Computed values

We ran r2SCAN + Landauer transport on Ag on the Co site at the Σ11 (113)[1-10] symmetric tilt grain boundary of fluorite-structured CoSi2 (1.07 solute atoms per nm²) (remark: this method missed its lab check on pure metals' clean boundaries; may not be converged) and found that its ΔRA relative to the clean boundary is 0.3 fΩ m², its RA is 2.29 fΩ m², its mean electron reflectivity is 64.7 % and its Landauer conductance per unit cross-sectional area is 0.2828 ×10¹⁵ S/m².
We ran LAK + Landauer transport on Mg at the Σ9 (221)[1-10] symmetric tilt grain boundary in fcc Cu (substituting for Cu, 5.21 solute atoms per nm²) (remark: the same calculation in r2SCAN missed its lab check on pure metals' clean boundaries; the solute changed the boundary's structure; may not be converged) and found that its ΔRA relative to the clean boundary is -0.078 fΩ m², its RA is 0.177 fΩ m², its mean electron reflectivity is 16.8 % and its Landauer conductance per unit cross-sectional area is 0.9473 ×10¹⁵ S/m².
We ran r2SCAN + Landauer transport on Sc-decorated Σ11 (113)[1-10] STGB of FCC Ir (substituting for Ir, 1.17 solute atoms per nm²) (remark: this method missed its lab check on pure metals' clean boundaries; may not be converged) and found that its ΔRA relative to the clean boundary is 0.094 fΩ m², its RA is 0.379 fΩ m², its mean electron reflectivity is 43.6 % and its Landauer conductance per unit cross-sectional area is 1.150 ×10¹⁵ S/m².
We ran LAK + Landauer transport on N at the symmetric Σ5 (310)[001] tilt GB in Mo (bcc) (interstitial, 6.37 solute atoms per nm²) (remark: the same calculation in r2SCAN missed its lab check on pure metals' clean boundaries) and found that its ΔRA relative to the clean boundary is 0.412 fΩ m², its RA is 1.11 fΩ m², its mean electron reflectivity is 56.9 % and its Landauer conductance per unit cross-sectional area is 0.5106 ×10¹⁵ S/m².
We ran LAK + Landauer transport on substitutional Zn on Ni sites at the Σ3 (112)[1-10] STGB in CsCl-structured NiAl (2.49 solute atoms per nm²) (remark: the same calculation in r2SCAN missed its lab check on pure metals' clean boundaries; may not be converged) and found that its ΔRA relative to the clean boundary is 0.034 fΩ m², its RA is 0.340 fΩ m², its mean electron reflectivity is 26.2 % and its Landauer conductance per unit cross-sectional area is 0.7709 ×10¹⁵ S/m².
We ran PBEsol + Landauer transport on substitutional Ni on Ru sites at the Σ3 (112)[1-10] STGB in CsCl-structured RuAl (4.59 solute atoms per nm²) (remark: the same calculation in r2SCAN missed its lab check on pure metals' clean boundaries; the solute hardly binds there; the solute's site lies off the boundary plane; the solute changed the boundary's structure; may not be converged) and found that its ΔRA relative to the clean boundary is 0.531 fΩ m², its RA is 1.15 fΩ m², its mean electron reflectivity is 61.2 % and its Landauer conductance per unit cross-sectional area is 0.5307 ×10¹⁵ S/m².
We ran LAK + Landauer transport on interstitial B at the (211) twin boundary in θ-CuAl2 (2.71 solute atoms per nm²) (remark: the same calculation in r2SCAN missed its lab check on pure metals' clean boundaries; may include another fault beside the boundary; the solute changed the boundary's structure; may not be converged) and found that its ΔRA relative to the clean boundary is 0.193 fΩ m², its RA is 1.14 fΩ m², its mean electron reflectivity is 51.5 % and its Landauer conductance per unit cross-sectional area is 0.4518 ×10¹⁵ S/m².
We ran LAK + Landauer transport on the O impurity in the coherent twin boundary (Σ3 [1-10](111) symmetric tilt) of FCC Rh (interstitial, 5.33 solute atoms per nm²) (remark: the same calculation in r2SCAN missed its lab check on pure metals' clean boundaries; the solute hardly binds there; the solute's site lies off the boundary plane; may not be converged) and found that its ΔRA relative to the clean boundary is 0.439 fΩ m², its RA is 0.507 fΩ m², its mean electron reflectivity is 53.1 % and its Landauer conductance per unit cross-sectional area is 1.048 ×10¹⁵ S/m².
We ran LDA + Landauer transport on Mn substituting for Si at the (110) twin boundary in MnP-type NiSi (2.94 solute atoms per nm²) (remark: the same calculation in r2SCAN missed its lab check on pure metals' clean boundaries; what a magnetic solute adds depends strongly on the functional; may not be converged) and found that its ΔRA relative to the clean boundary is 0.46 fΩ m², its RA is 1.60 fΩ m², its mean electron reflectivity is 49.8 % and its Landauer conductance per unit cross-sectional area is 0.3107 ×10¹⁵ S/m².
We ran r2SCAN + Landauer transport on a (011) twin boundary containing interstitial F atoms in TiSi2 (Strukturbericht C54) (3.53 solute atoms per nm², with a the shortest axis and c the longest) (remark: this method missed its lab check on pure metals' clean boundaries) and found that its ΔRA relative to the clean boundary is 1.27 fΩ m², its RA is 2.10 fΩ m², its mean electron reflectivity is 56.2 % and its Landauer conductance per unit cross-sectional area is 0.2681 ×10¹⁵ S/m².
When Ta at the (11-24)[1-100] symmetric tilt grain boundary in hcp Ru (substituting for Ru, 3.1 solute atoms per nm²) is calculated with r2SCAN + Landauer transport (remark: this method missed its lab check on pure metals' clean boundaries; may not be converged), the ΔRA relative to the clean boundary is -0.014 fΩ m², the RA is 0.729 fΩ m², the mean electron reflectivity is 56.2 % and the Landauer conductance per unit cross-sectional area is 0.7714 ×10¹⁵ S/m².
We ran LDA + Landauer transport on Co at the Σ7(321)[-111] symmetric tilt GB in bcc W (substituting for W, 1.06 solute atoms per nm²) (remark: the same calculation in r2SCAN missed its lab check on pure metals' clean boundaries; what a magnetic solute adds depends strongly on the functional; the functionals differ on the solute's moment; may not be converged; its magnetic state is unsure) and found that its ΔRA relative to the clean boundary is 0.050 fΩ m², its RA is 1.11 fΩ m², its mean electron reflectivity is 51.4 % and its Landauer conductance per unit cross-sectional area is 0.4627 ×10¹⁵ S/m².
We ran r2SCAN + Landauer transport on Cu at the Σ9 (221)[1-10] symmetric tilt grain boundary in fcc Al (interstitial, 4.18 solute atoms per nm²) (remark: this method missed its lab check on pure metals' clean boundaries; the solute changed the boundary's structure; may not be converged) and found that its ΔRA relative to the clean boundary is 0.027 fΩ m², its RA is 0.414 fΩ m², its mean electron reflectivity is 36.4 % and its Landauer conductance per unit cross-sectional area is 0.8782 ×10¹⁵ S/m².